DFT results

r2SCAN predicts that Co substituting for Fe (site 1 of 2) in dhcp FeH (P63/mmc) (6.25% Co) has a lattice parameter along the a axis of 2.636 Å, a cell length c of 9.000 Å, an avg. dopant–NN distance (6 neighbors) of 1.741 Å and a relative change in volume per atom of -0.846 %. LDA gives a (010) slab of calcium magnesium sulfide (CaMg2S3) (Immm) (film thickness 13.5 Å) (remark: doubtful: it includes the strain energy of another functional's geometry) an E_surf of 0.53 J m-2. HSE06 gives a (100) film of yttrium gold copper silicide (YAuCuSi2) (≈10 Å thick, Au → Pd substitution at the outermost Au sites) a calculated E_gap of 0.00 eV. PBEsol gives L12 Fe3Ga a density of states within about 0.4 eV of the Fermi energy of 0.676 states/eV per atom, a spin polarization near the Fermi level of -14.33 % and a largest local spin magnetic moment μ_spin of 2.344 Bohr magnetons. As measured, Fe3Ga (Fm-3m) has an ordered moment of 1.5 μB (for Fe, 298 K, site A). r2SCAN predicts that a Cu_Ni center in Hf-Ni compound Hf2Ni (I4/mcm) (doped with 12.5% copper) (remark: doubtful: the average over energy may be far from the value at the Fermi level itself, and can even change the other way) has a density of states within about 0.4 eV of the Fermi energy of 1.018 states/eV per atom. MACE-MPA-0 (machine-learned potential) gives the Nb-W-Pd compound Nb6WPd (I4/mmm) a volume per atom of 17.5 Å^3/atom. WC predicts that the (110) surface of Rh4PtAl5 (P4/mmm) (8.3 Å film) has a density of states within about 0.2 eV of the Fermi energy of 0.461 states/eV per atom. r2SCAN gives a (100) film of molybdenum cobalt boride (Mo2CoB2) (≈11 Å thick, Co → Fe substitution at the outermost Co sites) (remark: doubtful) a workfunction of 4.49 eV. r²SCAN+SOC gives a V_Sc^{×} center (site 2 of 3) in Sc5Sb4Bi (Immm) (supercell size: 30 atoms) a density of states within about 0.4 eV of the Fermi energy of 0.293 states/eV per atom. HSEsol gives Sn substituting for Al (site 2 of 3) in La2Au3GaAl4 (P-4m2) (12.5% Sn) a density of states within about 0.4 eV of the Fermi energy of 0.345 states/eV per atom. r2SCAN gives CaNiCu4 (P-6m2) a lattice parameter along the a axis of 4.998 Å and a cell length c of 3.977 Å. HSE06 predicts that the Zr-Ag-In compound ZrAg2In (Fm-3m) has a calculated E_gap of 0.00 eV.